| formula | space group | case | method | remark | result |
|---|---|---|---|---|---|
| amorphous In-Ga mixed oxide with a molar In-to-Ga ratio of 1:5 | - | O atom (bonded to 2 Ga; 3.86 Å from the defect) at interstitial H (charge +1; as a hydroxyl; nearest metals Ga at 2.5 Å, Ga at 2.6 Å, In at 2.7 Å, Ga at 3.2 Å and Ga at 3.4 Å) | LAK on r2SCAN geometries | such values missed their lab check; a learned potential made the glass; includes a lasting rearrangement of the glass | ¹⁷O NMR quadrupolar coupling parameter C_Q -7.03 MHz |
| nickel monoaluminide | Pm-3m | vacancy-mediated antimony diffusion, Al sublattice, paired with V_Al, rich limits at the elemental references or the onset of spontaneous vacancy formation, other compounds not considered | DFT-r2SCAN | this method missed its lab check; an upper bound; diffusion in real samples may be far faster | Ni-rich activation energy for diffusion via equilibrium vacancies 2.64 eV; Al-rich activation energy for diffusion via equilibrium vacancies 3.70 eV |